gas-phase protolysis SiH(N(CH3)2)3 + PH3 → CH3N(CH3)SiH(PH2)N(CH3)CH3 + HN(CH3)2 / ωB97M-V//ωB97X-D3(BJ) (remark: this method missed its lab check on activation energies) / singlet TS enthalpy relative to isolated reactants (T = 298 K): 138.2 kJ mol⁻¹
reaction of SnH₃Cl with H₂ to form SnH₄ and HCl in the gas phase / PW6B95-D3(BJ)//ωB97X-D3(BJ) (remark: the same calculation in ωB97M-V missed its lab check on activation energies) / singlet TS enthalpy relative to isolated reactants (T = 298 K): 186.4 kJ mol⁻¹
homogeneous gas reaction in which Ni(PF₃)₃ oxidatively adds CH₃CH₂I to afford Ni(C₂H₅)I(PF₃)₃ / PW6B95-D3(BJ)//ωB97X-D3(BJ) (remark: the same calculation in ωB97M-V missed its lab check on activation energies; backside and radical paths weren't searched) / singlet TS enthalpy relative to isolated reactants (T = 298 K): 50.6 kJ mol⁻¹
gas-phase reaction (CH3C5H4)Rh(C6H8) + CH₃OH → Rh(CH₃O)(C6H8) + CH3C5H5, MeCpH: 1-methylcyclopentadiene, chd: 1,3-cyclohexadiene / ωB97M-V//ωB97X-D3(BJ) (remark: this method missed its lab check on activation energies; the saddle lies below the separated products) / singlet TS enthalpy relative to isolated reactants (T = 298 K): 134.2 kJ mol⁻¹